Computed values

Ge1 Th2, (101) thin film, thickness ≈ 12 Å
functional: PBEsol
work function: 3.09 eV

ordered Ta0.5Nb0.5Mo(010) slab (Cmm2), slab thickness = 9.2 Å
functional: LDA
work function: 4.83 eV

Ca8 Pd6 Sr1(0001) slab (R-3), slab thickness = 12.0 Å
functional: PBEsol
work function: 2.58 eV

Al1 Zr4(110) slab (I4/m), slab thickness = 14.9 Å
functional: vdW-DF3-opt1
work function: 3.56 eV

Au4Sn2Bi3 (C2/m), (100) surface, 11.8 Å film
functional: HSE06
work function: 4.26 eV

Co3 Ti2 Y1(110) slab (P4/mmm), slab thickness = 4.2 Å
functional: HSE06
work function: 3.45 eV

ThCr2Si2-type RbCo2Se2(100) slab, slab thickness = 7.6 Å
functional: r2SCAN
work function: 3.75 eV

Pt1 Sr1 Zn1(11-20) slab (P63/mmc), slab thickness = 8.7 Å
functional: vdW-DF2
work function: 3.63 eV